DFT results

optB86b-vdW gives monoclinic TiPtSe2Te2 (#6) a DOS near EF (about ±0.4 eV) of 0.345 states/eV per atom.

MS2 gives trigonal Cd3SSe2 (#164) (remark: doubtful: the average over energy may be far from the value at the Fermi level itself, and can even change the other way) a DOS near EF (about ±0.4 eV) of 0.213 states/eV per atom.

GGA-PBE gives a neutral vacancy on the Hf sublattice (V(Hf)) in δ-hafnium nitride (32-atom cell) a DOS near EF (about ±0.4 eV) of 0.278 states/eV per atom.

r2SCAN+D3(BJ) predicts that a neutral W-on-Hf antisite (site 1 of 2) in Hf2Nb3WN6 (P3m1) (48-atom cell) has a DOS near EF (about ±0.4 eV) of 0.304 states/eV per atom.